Computed values

crystal & symmetry & case & method & N(E) within ~0.4 eV of EF [states/eV per atom] \\
\hline
Ba2Pt5Ga4 & Fmmm & - & OFR2 & 0.395 \\
SrNiGe3 & #107 & Fe_Ni defect, 1 of 5 replaced & r2SCAN+rVV10 & 0.356 \\
Au3Ag3Ga & P63/m & Pb substituting for Ga, 1 in 4 & GGA-PBEsol & 0.289 \\
NbO & Pm-3m & Ba substituting for Nb, 1 in 12 & DFT-LDA & 0.386 \\
MgY2Zn3 & #164 & Sr_Y defect (site 3 of 3), 1 of 12 replaced & HISS & 0.387 \\
Ti2B3 & Cmcm & - & optPBE-vdW & 0.359 \\
Hf6RuGa2 & #189 & Ge_Ga defect, 1 of 6 replaced & SCAN+rVV10 & 0.890 \\
AgCu5Sn2 & #25 & Sb_Sn defect (site 2 of 2), doped with 25% antimony & r²SCAN & 0.234 \\
Zr2CuAl5 & #55 & Ta_Zr defect, 1 of 8 replaced & GGA-PBEsol & 0.276 \\
Ba2CuO3 & #71 & - & DFT-LDA & 0.127 \\
1T-niobium(IV) telluride & #164 & Zr_Nb defect, 1 of 9 replaced & HISS & 0.459 \\
Mg3PdGa2Al3 & #157 & neutral V_Al defect, 27 atoms per supercell & HSE12 & 0.270 \\